ScGa2N3 [#36] / N12 / calculated band gap 2.62 eV
Mn2Zr2CGe2 (100) surface [#139], film thickness 7.6 Å / DFT (PBEsol) / calculated band gap 0.00 eV
hafnium disulphide [#166], nanosheet, N = 2 layers / r²SCAN+rVV10 / calculated band gap 1.50 eV [observed: HfS2 (P-3m1): band gap = 1.96 eV (n-type)]
SrPb4Se5 (010) surface [#71], film thickness 12.2 Å / hybrid DFT (HSE06) / calculated band gap 1.71 eV
Fr2WOCl5 (100) surface [#107], film thickness 7.1 Å / hybrid DFT (HSE06) / calculated band gap 0.00 eV
ordered Hf0.5Zr0.5Zn2, (100) slab, film thickness ca. 8 Å, Miller–Bravais indices {11-20} in the hexagonal parent, Li substitution at the outermost Zn positions / DFT (PBEsol) / calculated band gap 0.00 eV
Ra4Mg4SbP3H4 [#156] / hybrid DFT (HSE06) / calculated band gap 2.44 eV
CuIrS2 (11-20) surface [#166], film thickness 7.1 Å / hybrid DFT (HSE06) / calculated band gap 1.11 eV
MgSnZn2O4 [Cm], (010) surface, 6.7 Å film / HSE12 / calculated band gap 3.52 eV
Ta4CN (010) surface [#12], film thickness 9.3 Å / HISS / calculated band gap 0.00 eV
CaCuSb (11-20) surface [#194], film thickness 8.8 Å / hybrid DFT (HSE06) / calculated band gap 1.38 eV
Ti6V2FePt3N3 [#12] / DFT (PBEsol) (remark: doubtful: it relaxed to a cell whose proportions differ from the given one's by over 8%) / calculated band gap 0.00 eV